compound	system	theory	remark	energy of the molecule beside the bond before it reacts (relative to the free gas and the empty glass) [eV]
a-Ga₂O₃	reaction Ga-O + H2 → Ga-H + H-O of one molecule with one Ga-O bond, bond selected as typical, Ga–O distance 1.84 Å, first shell of 5 O for the attacked Ga and 3 Ga for the leaving O, Ga–O–Ga angles involving the bond 99°, 129°	r²SCAN on r²SCAN+rVV10 geometries	not checked against measurements; a learned potential made the glass; the search is unsure in glasses with a metal	0.16
a-Zn₂SiO₄	reaction Zn-O + H2 → Zn-H + H-O of one molecule with one Zn-O bond, one reaction site selected for a low transition state, bond length 3.36 Å, 3 O on the attacked Zn, 1 Si and 2 Zn on the leaving O, angles to that bond at O of 65°, 113° and 139°	rev-vdW-DF2 on r²SCAN+rVV10 geometries	not checked against measurements; a learned potential made the glass; other bonds change too; the search is unsure in glasses with a metal; counted from a lower form of the glass	-0.21
a-GeS₂	reaction Ge-S + HCl → Ge-Cl + H-S of one molecule with one Ge-S bond, attack at the Ge of one GeS4 unit, 2.22 Å bond taken as typical, leaving S shared by 2 Ge with a bridging angle of 106°	rev-vdW-DF2 on r²SCAN+rVV10 geometries	not checked against measurements; a learned potential made the glass	-0.34
a-GeO₂	reaction Ge-O + NH3 → Ge-NH2 + H-O of one molecule with one Ge-O bond, one typical bond, r = 1.76 Å, attacked Ge (O at 1.74, 1.75, 1.76 and 1.77 Å), leaving O (2 Ge, 126° to the bond)	rev-vdW-DF2 on r²SCAN+rVV10 geometries	not checked against measurements; a learned potential made the glass; other bonds change too	-0.94
a-SiOₓ (x = 1.75, Si₄₀O₇₀ model)	reaction Si-O + HBr → Si-Br + H-O of one molecule with one Si-O bond, single site chosen for a low-energy product: bond length 1.64 Å, Si under attack with 4 O neighbors, departing O with 2 Si neighbors and a bond angle of 128°	PBE0-D3(BJ) on r²SCAN+rVV10 geometries	not checked against measurements; the glass is a bond-switching model	-0.14
a-ZrO₂	reaction Zr-O + CH3OH → Zr-OCH3 + H-O of one molecule with one Zr-O bond, at one 2.18 Å Zr–O bond chosen for a low-energy product, with the attacked Zr bonded to 6 O and the leaving O bonded to 4 Zr at 100°, 103° and 106° to the bond	PBE0-D3(BJ) on r²SCAN+rVV10 geometries	not checked against measurements; a learned potential made the glass; other bonds change too; the search is unsure in glasses with a metal	0.38
a-Ta₂O₅	reaction Ta-O + H2S → Ta-SH + H-O of one molecule with one Ta-O bond, attack at the Ta of one TaO6 unit, 2.02 Å bond taken as typical, leaving O shared by 2 Ta with a bridging angle of 167°	r²SCAN on r²SCAN+rVV10 geometries	not checked against measurements; a learned potential made the glass; other bonds change too; the search is unsure in glasses with a metal	1.38
a-LaAlO₃	reaction Al-O + H2 → Al-H + H-O of one molecule with one Al-O bond, one representative site: d(Al–O) = 1.76 Å, attacked Al neighbors 4 O, leaving O neighbors 2 Al + 1 La, ∠Al–O–X = 113°, 125° from this bond	rev-vdW-DF2 on r²SCAN+rVV10 geometries	not checked against measurements; a learned potential made the glass; other bonds change too; the search is unsure in glasses with a metal	1.01
amorphous As2Se3	reaction As-Se + HCl → As-Cl + H-Se of one molecule with one As-Se bond, at one 2.4 Å bond picked as typical, with the attacked As bonded to 3 Se, and the leaving Se to 1 Se and 1 As at an angle of 97° to the bond	rev-vdW-DF2 on r²SCAN+rVV10 geometries	not checked against measurements; a learned potential made the glass; includes a lasting rearrangement of the glass	-0.45
Si₃₆O₇₅H₆ model of amorphous SiO₂ with a 1:6 OH-to-Si ratio	reaction Si-O + HBr → Si-Br + H-O of one molecule with one Si-O bond, attack on the Si of an SiO4 unit at one 1.63 Å bond chosen for a low saddle point, leaving O shared by 2 Si with a bridging angle of 136°	r²SCAN on r²SCAN+rVV10 geometries	not checked against measurements; the glass is a bond-switching model	0.07
a-Na₂Si₂O₅	reaction Na-O + NH3 → Na-NH2 + H-O of one molecule with one Na-O bond, at a representative 2.33 Å Na–O bond, with the attacked Na coordinated by 5 O, and the leaving O by 1 Si and 3 Na at 94°, 101° and 113° to that bond	rev-vdW-DF2 on r²SCAN+rVV10 geometries	not checked against measurements; a learned potential made the glass; other bonds change too; the search is unsure in glasses with a metal	-0.09
a-SiOₓ (x = 1.5, Si₄₄O₆₆ model)	reaction Si-O + HCl → Si-Cl + H-O of one molecule with one Si-O bond, single typical bond, r = 1.63 Å, nearest neighbors 3 O + 1 Si for the attacked Si and 2 Si for the leaving O, θ(Si–O–Si) = 146°	r²SCAN+rVV10	not checked against measurements; the glass is a bond-switching model	0.14
BPSG with an atomic ratio B:P:Si = 3:2:14 (modeled as Si₂₈B₆P₄O₇₅)	reaction Si-O + HBr → Si-Br + H-O of one molecule with one Si-O bond, attack on the Si of an SiO4 unit at one 1.62 Å bond chosen for a low saddle point, leaving O shared by 2 Si with a bridging angle of 137°	r²SCAN+rVV10	not checked against measurements; the glass is a bond-switching model	-0.40
amorphous ZnSnO3	reaction Zn-O + NH3 → Zn-NH2 + H-O of one molecule with one Zn-O bond, at one 2.09 Å bond picked as typical, with the attacked Zn bonded to 4 O, and the leaving O to 2 Sn and 1 Zn at angles of 95° and 140° to the bond	r²SCAN on r²SCAN+rVV10 geometries	not checked against measurements; a learned potential made the glass; other bonds change too; the search is unsure in glasses with a metal	1.63
amorphous SiOCN with 11% H (modelled as Si40O40N18C10H14)	reaction Si-O + CH3OH → Si-OCH3 + H-O of one molecule with one Si-O bond, at one 1.63 Å bond picked for a low transition state, with the attacked Si bonded to 4 O, and the leaving O to 2 Si at an angle of 144° to the bond	PBE0-D3(BJ) on r²SCAN+rVV10 geometries	not checked against measurements; the glass is a bond-switching model	-0.80
a-InGaZnO₄	reaction Ga-O + NH3 → Ga-NH2 + H-O of one molecule with one Ga-O bond, one representative site: d(Ga–O) = 1.84 Å, attacked Ga neighbors 4 O, leaving O neighbors 2 Ga + 1 Zn, ∠Ga–O–X = 115°, 122° from this bond	r²SCAN on r²SCAN+rVV10 geometries	not checked against measurements; a learned potential made the glass; other bonds change too; the search is unsure in glasses with a metal; includes a lasting rearrangement of the glass	1.31
a-Si:H with 10 at.% H (H₁₂Si₁₀₈ model)	reaction Si-H + NH3 → Si-NH2 + H2 of one molecule with one Si-H bond, attack on Si at one representative 1.5 Å bond, its nearest-neighbour distances being 1.50 Å to H and 2.33, 2.35 and 2.48 Å to Si, with the outgoing H attached to 1 Si	PBE0-D3(BJ) on r²SCAN+rVV10 geometries	not checked against measurements; a learned potential made the glass; other bonds change too; some cells of the glass have a lower form; the molecule is no longer intact at the start	0.45
amorphous sp²-bonded BN	reaction B-N + H2S → B-SH + H-N of one molecule with one B-N bond, at one 1.46 Å bond picked as typical, with the attacked B bonded to 3 N, and the leaving N to 3 B at angles of 121° and 129° to the bond	r²SCAN on r²SCAN+rVV10 geometries	not checked against measurements; the glass is a bond-switching model	-0.12
a-GeSe	reaction Ge-Se + HCl → Ge-Cl + H-Se of one molecule with one Ge-Se bond, one Ge–Se–Ge linkage of 113° picked for low TS energy, reacting bond 2.41 Å, with 1 Se and 3 Ge on the attacked Ge and 2 Ge on the leaving Se	r²SCAN+rVV10	not checked against measurements; a learned potential made the glass	-0.58
a-TeO₂	reaction Te-O + H2O → Te-OH + H-O of one molecule with one Te-O bond, attack at the Te of one TeO4 unit, 1.86 Å bond taken as typical, leaving O shared by 2 Te with a bridging angle of 156°	r²SCAN+rVV10	not checked against measurements; a learned potential made the glass	-0.43
amorphous SiC:H with a hydrogen content of 42 at.% (simulation cell Si₄₀C₄₄H₆₀)	reaction Si-C + H2S → Si-SH + H-C of one molecule with one Si-C bond, for cleavage of one typical Si–C bond of length 1.86 Å, Si center bound to 1 H and 3 C, departing C bound to 4 Si, angles at C of 95°, 104° and 109° to the bond	rev-vdW-DF2 on r²SCAN+rVV10 geometries	not checked against measurements; the glass is a bond-switching model	0.54
P-doped silica glass (PSG, atomic P/Si = 1/8, Si₃₂P₄O₇₄ supercell)	reaction P-O + HBr → P-Br + H-O of one molecule with one P-O bond, one typical site, d(P–O) = 1.56 Å, ∠P–O–Si = 127°, attacked P coordination 4 O, leaving O coordination 1 P + 1 Si	rev-vdW-DF2 on r²SCAN+rVV10 geometries	not checked against measurements; the glass is a bond-switching model	-0.18
amorphous Si2N2O	reaction Si-O + CH3OH → Si-OCH3 + H-O of one molecule with one Si-O bond, at one 1.61 Å bond picked as typical, with the attacked Si bonded to 3 O and 1 N, and the leaving O to 2 Si at an angle of 114° to the bond	r²SCAN+rVV10	not checked against measurements; a learned potential made the glass	1.48
densified SiO₂ glass	reaction Si-O + H2 → Si-H + H-O of one molecule with one Si-O bond, attack on the Si of an SiO4 unit at one 1.65 Å bond chosen for a low saddle point, leaving O shared by 2 Si with a bridging angle of 123°	r²SCAN+rVV10	not checked against measurements; the glass is a bond-switching model	0.04
hydrogenated amorphous carbon (a-C:H) with 36% H (modelled as C96H54)	reaction C=C + HCl → C(Cl)-CH of one molecule with one C=C bond, at one 1.36 Å bond picked as typical, with the attacked C bonded to 3 C, and the double bond's other C to 3 C at angles of 117° and 117° to the bond	r²SCAN on r²SCAN+rVV10 geometries	not checked against measurements; the glass is a bond-switching model; the molecule is no longer intact at the start	1.26
amorphous GeSe2	reaction Se-Se + CH3OH → Se-OCH3 + H-Se of one molecule with one Se-Se bond, at one 2.34 Å bond picked as typical, with the attacked Se bonded to 1 Se and 1 Ge, and the leaving Se to 1 Se and 1 Ge at an angle of 98° to the bond	r²SCAN+rVV10	not checked against measurements; a learned potential made the glass; counted from a lower form of the glass	-0.55
amorphous Ta3N5	reaction Ta-N + NH3 → Ta-NH2 + H-N of one molecule with one Ta-N bond, at one 1.97 Å bond picked for a low transition state, with the attacked Ta bonded to 5 N, and the leaving N to 3 Ta at angles of 100° and 135° to the bond	r²SCAN+rVV10	not checked against measurements; a learned potential made the glass; other bonds change too; the search is unsure in glasses with a metal	-0.15
a-TiO₂	reaction Ti-O + CH3OH → Ti-OCH3 + H-O of one molecule with one Ti-O bond, attack on the Ti of an TiO5 unit at one 2.08 Å bond chosen for a low saddle point, leaving O shared by 2 Ti with a bridging angle of 143°	r²SCAN on r²SCAN+rVV10 geometries	not checked against measurements; a learned potential made the glass; the search is unsure in glasses with a metal	0.39
a-SiCN:H with 21 at.% H (modeled as Si₄₆N₃₂C₂₆H₂₈)	reaction Si-H + HCl → Si-Cl + H2 of one molecule with one Si-H bond, one 1.49 Å bond chosen for a low-energy saddle point, first coordination shell 1 H + 3 C around the attacked Si and 1 Si around the leaving H	r²SCAN on r²SCAN+rVV10 geometries	not checked against measurements; the glass is a bond-switching model; this glass's gap and easiest reactions may be those of defects	0.05
a-MgSiO₃	reaction Si-O + HBr → Si-Br + H-O of one molecule with one Si-O bond, for one 1.64 Å Si–O bond chosen for a low-energy transition state, attacked Si bonded to 4 O, leaving O bonded to 2 Si and 1 Mg at 124° and 130° to that bond	PBE0-D3(BJ) on r²SCAN+rVV10 geometries	not checked against measurements; a learned potential made the glass; other bonds change too; the search is unsure in glasses with a metal	0.78
organosilicate glass (SiCOH) with one methyl group to three Si (modelled as Si30C10O55H30)	reaction Si-CH3 + CH3OH → Si-OCH3 + CH4 of one molecule with one Si-CH3 bond, at one 1.84 Å bond picked for a low transition state, with the attacked Si bonded to 3 O and 1 C, and the leaving C to 3 H and 1 Si at angles of 110°, 111° and 112° to the bond	PBE0-D3(BJ) on r²SCAN+rVV10 geometries	not checked against measurements; the glass is a bond-switching model	-0.50